Within r²SCAN, the La-Ni-Au compound LaNi4Au8 in I4/mmm is found to have a mean atoms-in-molecules (AIM) basin volume for La of 19.2 Å^3, a mean atoms-in-molecules (AIM) basin volume for Ni of 11.4 Å^3 and a mean atoms-in-molecules (AIM) basin volume for Au of 18.9 Å^3.

rubidium plutonium selenide (Rb2PuSe3) in C2/m was studied in r2SCAN+rVV10, where its centroid of the occupied Se 4p PDOS (E_VBM = 0) equals -1.36 eV.

zirconium gallium carbide (Zr3GaC2) in P63/mmc was studied in r²SCAN, where its C11 equals 333 GPa, its C12 equals 81.3 GPa, its C13 equals 77.4 GPa, its C33 equals 265 GPa and its C44 equals 103 GPa.

rubidium calcium uranium bromide (RbCaUBr6) in P-31c was studied in r2SCAN+U, where its energy above the convex hull equals 16 meV/atom and its density equals 3.83 g/cm^3.

the Ca-Pd-Zn compound Ca2PdZn in P21/m was studied in r²SCAN, where its K_0 equals 42 GPa.

Within r²SCAN, RbBeUS4 in P21/m is found to have a d_NN(Be–S) of 2.08 Å, a d_NN(U–S) of 2.57 Å and a d_NN(Rb–S) of 3.26 Å.

Cs2NaAu3(CN)6 in P63/mmc was studied in r²SCAN, where its r2SCAN band gap without spin-orbit coupling equals 2.48 eV.

CaIrAsO6 in P-31c was studied in r²SCAN, where its maximum sphere-projected spin moment equals 0.82 Bohr magnetons.

Within r²SCAN, Fe2P3Se in Pm (remark: metallic, and in good metals electrons carry most of the heat) is found to have a bulk-to-shear modulus ratio of 1.17, a longitudinal sound velocity v_L of 7.49 km s⁻¹, a transverse wave speed c_T of 4.73 km s⁻¹, an average speed of sound of 5.20 km s⁻¹, a Θ_D of 647 K and a κ_min of 1.6 W m-1 K-1.

the Ti-Cr-Rh compound Ti3CrRh2 in P4/mmm was studied in r²SCAN, where its perceptual lightness L* equals 76, its a* equals 2, its CIELAB b* (+ yellow, − blue) equals -1 and its chroma in the CIE L*a*b* colour space equals 2.

yttrium bismuth sulfide (YBi4S7) in Cm was studied in r2SCAN+rVV10 (remark: metallic, and in good metals electrons carry most of the heat), where its bulk-to-shear modulus ratio equals 3.19, its longitudinal sound velocity v_L equals 3.19 km s⁻¹, its transverse wave speed c_T equals 1.50 km s⁻¹, its average speed of sound equals 1.69 km s⁻¹, its Θ_D equals 170 K and its κ_min equals 0.40 W m-1 K-1.

TaFe2B2 in I4/mmm was studied in r²SCAN, where its ratio of absorption cross-section to particle volume for a small sphere suspended in water at wavelengths of 400 to 700 nm equals 14 μm²/μm³ and its ratio of absorption cross-section to particle volume for a small sphere suspended in water at wavelengths of 700 to 1350 nm equals 5.2 μm²/μm³.